{"formula": "isolated Ru adatom on Cu(100) covered with 0.25 ML of S", "xc": "r²SCAN+rVV10", "remark": "not checked against measurements; functionals disagree on its spin; the added element's arrangement is assumed", "activation energy for adatom hopping along the easiest direction [eV]": 1.149}
{"formula": "alpha-Al2O3", "sg": "R-3c", "case": "As on O's site, charge 0, spin 1/2, about C2 symmetry, nucleus: O with 4 Al at 1.80 to 2.17 Å, 2.82 Å from the atom with the most spin, mean of 2 alike", "xc": "r²SCAN on HSE06 geometries", "remark": "in a test radical the isotropic part was over 25% off the all-electron value", "isotropic part of the ¹⁷O hyperfine tensor [MHz]": -8.57, "axial component of the ¹⁷O hyperfine tensor, (A∥ − A_iso)/2 [MHz]": -2.25}
{"formula": "bare Mo(110) surface", "case": "Si atom (bonded to 3 H and N, and to 2 Mo of the surface) of intact adsorbed trisilylamine, coverage 0.89 × 10¹⁴ cm⁻²", "xc": "r²SCAN+rVV10", "remark": "partly dissociated, with a bond stretched by over 18%; at best metastable, as a reacted form is lower", "minimum bond distance r_min(Si–H) [angstrom]": 1.49, "max. Si-H bond distance [angstrom]": 1.69, "Si–N bond length [angstrom]": 1.82, "interatomic distance of the Si-Mo bond (adsorbate to substrate) [angstrom]": 2.57, "height along the surface normal, measured from the adsorbate-free slab's topmost heavy atom [angstrom]": 2.1}
{"formula": "MnP-type NiSi", "sg": "Pnma", "case": "vacancy of Si", "xc": "DFT (PBEsol)", "remark": "not checked against measurements", "lowest eigenvalue of the elastic dipole tensor (positive for lattice expansion) [eV]": -8.8, "intermediate eigenvalue of the elastic dipole tensor (positive for lattice expansion) [eV]": -7.2, "elastic dipole tensor, max. principal value (> 0 for expansion) [eV]": -2.2}